Computed values

r2SCAN gives BaH6NaRh [#216] a binding energy of a hydrogen-like donor of 159.25 meV, an orbital radius of a hydrogen-like donor of 5.3 Å and a static permittivity that screens a point charge of 9.5.